crystal; space group; method; mass density [g/cm^3]; average distance from each atom to its closest neighbor [Å]; cell parameter a [Å]; lattice parameter c [Å]; first-shell ⟨d⟩ at the V site [Å]
V3Ni4; I4/mmm; r2SCAN; 7.920; 2.436; 2.965; 18.50; 2.623